DFT results

Task: estimate the PBEsol result for hexagonal CsBr in No. 194 (started as P63/mmc).
Answer: atomic volume 46.1 Å³ per atom